Simulation summary

Within PBE0-D3(BJ)//ωB97X-D3(BJ), gaseous MoCl4(NCMe)⁻ (quartet, anion of: (acetonitrile)tetrachloromolybdenum) is found to have a ΔE$_{elec}$ (doublet − quartet) of 0.25 eV.